With r2SCAN+rVV10, we obtain for a (110)-oriented FeRh$_{2}$In surface (space group Fm$\bar{3}$m) (film thickness 4.4 Å) a net magnetic moment μ of 1.14 μ_B/atom. Calculations on Ti$_{2}$TaSi$_{6}$ (space group C222) with PET-OMAD-S (machine-learned potential) yield a θ$_{D}$ from the mean sound velocity of 581.0 K.